Computed values

## tetragonal TaP [I4₁md], free-standing 0.57 nm thick (001) film, 4-atomic-layer slab, asymmetric termination, ordered O adsorption on the Ta-terminated top side at a coverage of 9 × 10¹⁴ atoms/cm²
PBEsol on rescaled r2SCAN geometries results
remark: this method missed its lab check on elements' work functions
average work function of the top and bottom surfaces: 5.33 eV

## zinc blende GaP, Mg-Si pair (Mg_Ga–Si_Ga), charge 0, atom: P with 1 Si at 2.24 Å, 2 Ga at 2.37 Å and 1 Mg at 2.50 Å, 2.2 Å from the defect
PBEsol ΔSCF on r2SCAN geometries results
remark: such values missed their lab check, which had only other elements; one k-point can split like atoms by about 0.3 eV
E_B(P 2p) − E_B(P 2p, perfect crystal): -0.06 eV

## AlN [F-43m], Ti on Al's site at the intrinsic stacking fault on (111), charge +1, relative to its site in the bulk on the polar fault's lower-energy side
r2SCAN (VASP) results
remark: not checked against measurements; uncertain by about 0.02 eV from the potential step across the fault
segregation energy in a hexagonally stacked layer 0.3 Å from the fault centre towards the cation face: 0.233 eV
relative energy of the site in a hexagonally stacked layer 2.2 Å from the fault centre towards the anion-terminated face: 0.462 eV
segregation energy in a cubic-stacked layer 2.8 Å from the fault centre towards the cation face: 0.015 eV
site energy E_site in cubic (ABC) stacking at a distance of 4.7 Å from the central plane of the fault in the anion-face direction: 0.506 eV
site energy E_site in cubic (ABC) stacking at a distance of 12.3 Å from the central plane of the fault in the anion-face direction: 0.516 eV

## gas-phase dissociative electron attachment e⁻ + Ti(iPr)Cl3 → Ti(iPr)Cl2 + Cl⁻
CCSD(T)//ωB97X-D3(BJ) results
remark: not checked against measurements; some of this molecule's thresholds have a large triples correction
thermochemical onset at 0 K: 0.90 eV